Computed values

## indium gallium zinc oxide (InGaZnO$_4$) (#160)
revPBE+D3 results
remark: doubtful: it includes the strain energy of another functional's geometry
formation energy per atom: -1.62 eV/atom

## TiCo$_7$Al$_6$ (#123)
GGA-PBE results
formation energy per atom: -0.54 eV/atom

## ScInN2 (Cm)
GGA-PBEsol results
formation energy per atom: -0.93 eV/atom

## PdPtSTe (Pmm2)
PET-OMat-S (machine-learned potential) results
formation energy per atom: -0.30 eV/atom